Computed values

compound & space group & system & functional & mean outward shift of the defect site's first shell of neighbours [Å] & largest shift of a host atom [Å] \\
\hline
TiRhCo2 & P4/mmm & neutral Ti-on-Rh antisite, 32-atom cell & r²SCAN & 0.018 & 0.115 \\